According to HSE06, an O vacancy near the interface of amorphous Al2O3 on amorphous InGa3Zn2O8 (0.4 Å into the amorphous Al2O3 from interface 2) (remark: one site in one model; one charge is only metastable; a nearby site is lower; a lower state of another sort isn't counted; includes a wider rearrangement of the stack; a lower structure may be missing; this method missed its lab check) has a transition level above valence band of amorphous InGa3Zn2O8 (+2/0) of 3.63 eV.